First-principles data

When the (100) face of TbAgAs2 in Pnma (outermost layer 2 As, subsurface Tb) is calculated with r²SCAN, the work function φ is 5.5 eV.
We ran r²SCAN on the (001) surface of K2Na2IrO4 in P21/c (ending in half a plane of K over O, Na2O, KIrO, O, O, KIrO, Na2O, O and 2 K) and found that its outward displacement of the outermost K atoms relative to the slab centre is -0.06 Å.
We ran DD-RSH-CAM on Mg-site Li in MgHgSe2 in P3m1 and found that its charge-state transition level (1+/0) referenced to the VBM is 0.02 eV, its charge-state transition level (1+/0) under the CBM is 1.61 eV, its charge-state transition level (0/1−) referenced to the VBM is 0.06 eV and its charge-state transition level (0/1−) under the CBM is 1.56 eV.
We ran RPA+ on HSE06's orbitals on diffusion of interstitial Na in ordered zincblende InGaAs2 (q=+1) (remark: The program warned of gap_may_close) and found that its (0 0 1) in-plane migration barrier is 0.82 eV.
We ran PBE0 on Al-site C next to Al-site La in corundum (Al2O3) (remark: C_Al–La_Al(-3) has rearranged away from the named sites) and found that its charge-state transition level (2−/3−) referenced to the VBM is 6.72 eV.
When SbS2 in C2/m is calculated with r²SCAN+rVV10, the ΔHf is -0.2 eV/atom.
We ran r²SCAN on the (10-10) face of CuAuGa2O4 in P-6m2 (outermost layer CuO2, subsurface 2 Ga, from the bulk band edges) and found that its ionization energy is 5.1 eV.
We ran r²SCAN+rVV10 with HSE06 band edges on a Cd vacancy in C12H10CdN2O8 in P2/c (remark: further charges may be stable) and found that its unpaired-electron count n_unp at a net charge of -1 is 1 and its unpaired-electron count n_unp at a net charge of -2 is 0.00.
When a dilute solid solution of silicon in face-centered cubic Rh is calculated with r²SCAN (remark: it replaces Rh), the solution energy E_sol (elemental solute reference) is -1.45 eV, the dissolution enthalpy under solute-saturated conditions is 0.79 eV, the relaxation volume ΔV_rel is -1.8 Å³ per solute atom and the maximum binding energy between the solute and a neighbouring vacancy is 0.03 eV.
We ran HSE06 on O-site N in Cu2MoO4 in Fddd and found that its charge-state transition level (0/1−) referenced to the VBM is 0.85 eV and its charge-state transition level (0/1−) under the CBM is 1.69 eV.
When a Ga vacancy in Ga2SiSe in I-42d is calculated with r²SCAN with HSE06 band edges, the ZPL energy for hole capture by the -2 charge state is 1.44 eV, the lattice relaxation energy for hole capture by the -2 charge state is 0.33 eV, the mean energy of the phonons coupled to hole capture by a centre of charge -2 is 17 meV, the Huang–Rhys factor (lower bound) for hole capture in the -2 charge state is 19.0, the classical barrier ΔEb for non-radiative hole capture in the -2 charge state is 0.94 eV and the emission peak energy for radiative hole capture in charge state -2 is 1.11 eV.
We ran r²SCAN on the (110) face of cubic SrSnO3 in Pm-3m (outermost layer half a layer of O, subsurface SrSnO) and found that its ESS − EV (filled surface states) is 0.30 eV, its bulk CBM minus lowest unoccupied surface-state energy is 0.15 eV and its mean of the two principal surface stresses (tension positive) is 1.0 N/m.
When the (001) face of NaPb2IO6 in P21/c (outermost layer Pb, subsurface O, from the bulk band edges) is calculated with HSE06, the electron affinity (EA) is 1.9 eV.
When a randomly substituted solid solution of In0.1Sc0.9TaO4 in P2/c is calculated with HSE06, the calculated bandgap energy is 5.8 eV.
When the (001) face of LaTaON2 in Fmmm (outermost layer TaON, subsurface LaN, from the bulk band edges) is calculated with r²SCAN, the ionization energy is 5.3 eV.
We ran r²SCAN on the (10-10) face of ThCoSn in P-62m (outermost layer half a layer of ThCoSn, subsurface Sn) and found that its work function φ is 3.8 eV.
We ran r²SCAN on Hf-site Si next to Hf-site Si in HfZrO4 in Pc (chemically ordered alloy) and found that its charge-state transition level (1+/0) referenced to the VBM is 0.50 eV.
We ran HSE06 on the (100) surface of orthorhombic ZnGeN2 in Pna21 (ending in ZnGeN2 over ZnGeN2, from the bulk band edges) and found that its ionization energy is 6.6 eV.
When MgZn3O4 in Cm is calculated with r²SCAN, the volume per atom is 12 Å³ per atom.
When AuGaTe3 in P-1 is calculated with HSE06, the calculated bandgap in the monolayer limit is 1.34 eV.
We ran r²SCAN+U on the (0001) face of CoRuF6 in R-3 (outermost layer half a layer of Co, subsurface 3 F) and found that its sphere-integrated magnetisation of the outermost cobalt atoms is 2.60 μ_B and its sphere-integrated magnetisation of the outermost ruthenium atoms is 1.07 μ_B.
When S-site N in ZrS3 in Cmcm (Wyckoff site 8g, x = 0.2, y = 0.91, z = 0.25) is calculated with r²SCAN+rVV10 with HSE06 band edges, the unpaired-electron count n_unp at a net charge of +1 is 0.00, the unpaired-electron count n_unp at a net charge of 0 is 1 and the unpaired-electron count n_unp at a net charge of -1 is 0.00.
When a Mg vacancy in MgCd2ZnTe4 in I-4 (in the growth environment that most promotes this defect) is calculated with r²SCAN+rVV10 with HSE06 band edges (remark: further charges may be stable), the formation energy at the VBM for charge state 0 is 1.94 eV, the formation energy at the VBM for charge state -1 is 2.37 eV and the formation energy at the VBM for charge state -2 is 3.18 eV.
When an O vacancy in Ba7SrTi8O24 in I4mm (8d site (0.25, 0, 0.87), growth conditions most favorable to the defect) is calculated with r²SCAN with HSE06 band edges (remark: further charges may be stable; By its imaginary polar vibration the perfect crystal would distort at 0 K, and these numbers are for the undistorted form), the E_form (EF at midgap) is -2.80 eV.
When the (116) face of Bi3O2S3 in I4/mmm (outermost layer Bi2S, subsurface Bi) is calculated with r²SCAN+rVV10, the outward displacement of the outermost S atoms relative to the slab centre is -0.04 Å.
When the (001) face of VNi4P16 in C2/c (outermost layer V, subsurface P) is calculated with r²SCAN, the work function φ is 3.9 eV.
We ran r²SCAN on a randomly substituted solid solution of La0.75Sc0.25VO4 in I41/amd and found that its ΔHf is -3.2 eV/atom.
When O-site N in Ca2TiSnSi2O10 in P-1 (Wyckoff 2i, at 0.1 0.68 0.87 in direct coordinates) is calculated with HSE06, the charge-state transition level (0/1−) referenced to the VBM is 2.08 eV and the charge-state transition level (0/1−) under the CBM is 2.96 eV.
We ran r²SCAN on the (110) surface of beta-Zn2P2O7 in C2/m (ending in 2 O over Zn) and found that its bulk CBM minus lowest unoccupied surface-state energy is 0.25 eV and its mean of the two principal surface stresses (tension positive) is 2.2 N/m.
When the (001) face of Sc2WO6 in P42/mnm (outermost layer Sc, subsurface 2 O) is calculated with r²SCAN, the mean of the two principal surface stresses (tension positive) is 1.0 N/m.
When the (131) face of Ag2Zr(SeO3)2F2 in Cmce (outermost layer F, subsurface SeO2, from the bulk band edges) is calculated with r²SCAN, the ionization energy is 6.2 eV.
We ran HSE06 on F-site Cl in RhF3 in R-3c and found that its charge-state transition level (1+/0) referenced to the VBM is 0.07 eV and its charge-state transition level (1+/0) under the CBM is 3.08 eV.